DFT results

Crystal  Space group  System  Functional  Remark  Result
MnRuIrGe  F-43m  (110) surface, 8.5 Å film  HSE06  doubtful: it includes the strain energy of another functional's geometry  surface energy σ 1.98 J m-2
CaZrO3  Cmcm  (010) surface, 10.3 Å film  r2SCAN+D3(BJ)  -  ionization energy 3.24 eV
PtPd3Bi8  R-3  -  r2SCAN  -  mean atomic volume 25.9 Å3/atom
BaMgY2O5  Immm  (100) surface, 3.8 Å film  HSE12  -  electron affinity 1.26 eV
PdAu4Al  Amm2  (010) surface plane, 6.0 Å thick film  LDA  doubtful  WF 4.98 eV
Rh2Cu5  C2/c  -  PET-OMat-S (machine-learned potential)  -  E_form 0.06 eV/atom
ZrRh6Ge4  P-6m2  -  r2SCAN-L  doubtful: it includes the strain energy of another functional's geometry  E_form -0.59 eV/atom
Na3Ba3PBi2  P31m  neutral Bi monovacancy (V_Bi), 27-atom simulation cell, with respect to the elemental phases  SevenNet-0 (machine-learned potential)  -  formation energy E_f 1.76 eV
A15 Mo3Sn  Pm-3n  Lu substituting for Mo, 1 in 24  HSE06  -  substitution energy E_sub 0.19 eV
Zr2Ga  P63/mmc  (10-10) surface plane, 16.7 Å thick film  r2SCAN  -  mean NN distance 2.822 angstrom; slab thickness d between the centres of the outermost atoms 15.44 angstrom; shortest interatomic distance 2.714 angstrom
Fe2NiGa  F-43m  (110) surface plane, 6.0 Å thick film  HSE06  -  calculated band gap 0.00 eV
BaAu3Ge  C2/m  -  WC  -  density of states within about 0.4 eV of the Fermi energy 0.375 states/eV per atom
NbVC  C2/m  (010) surface, 4.5 Å film  r2SCAN  -  mean NN distance 2.027 angstrom; slab thickness d between the centres of the outermost atoms 3.020 angstrom; shortest interatomic distance 1.985 angstrom
TaMnRuGa  F-43m  (110) surface, 4.3 Å film  PBEsol  -  density of states within about 0.2 eV of the Fermi energy 0.833 states/eV per atom; spin polarization near the Fermi level -46.76 %; maximum local spin moment 2.546 μB
CdZn2SSe2  I-4m2  -  HSE06  -  calculated largest eigenvalue gap in the neighborhood of the Fermi level 2.140 eV; calculated occupied-unoccupied gap 2.140 eV
CaYPd6  P4/mmm  neutral Pd monovacancy (V_Pd) (next to 8 Pd and 4 Y), 32-atom simulation cell, with respect to the elemental phases  PET-OMAD-S (machine-learned potential)  -  formation energy E_f 1.41 eV
LaCoPoO6  P312  (11-20) surface plane, 10.4 Å thick film  vdW-DF2  -  magnetic moment per atom 0.11 μB per atom
TiPo  P63/mmc  (10-10) surface plane, 9.7 Å thick film  PBEsol  -  WF 3.82 eV
Pb5SSe2Te2  Immm  (001) surface plane, 11.0 Å thick film  r2SCAN  -  surface energy σ 0.53 J m-2
Rb2PdO2  Immm  (010) surface plane, 6.1 Å thick film  r2SCAN+D3(BJ)-ATM  -  surface energy σ 0.69 J m-2
DyAl  -  film, in (110) orientation,, ≈10 Å thick, Dy → Lu substitution at the outermost Dy sites  PBEsol+SOC  -  density of states within about 0.2 eV of the Fermi energy 2.084 states/eV per atom; maximum local spin moment 4.520 μB; maximum magnitude of the site-projected orbital moment 2.825 μB
Sr4SbAsBr2  I-4m2  -  HSE06  -  calculated band gap 1.82 eV
BaAu2In  R-3m  -  r2SCAN+D4  -  density of states within about 0.4 eV of the Fermi energy 0.517 states/eV per atom
LaRhGeO  P4/nmm  (100) surface plane, 4.1 Å thick film  GAM  -  calculated band gap 0.00 eV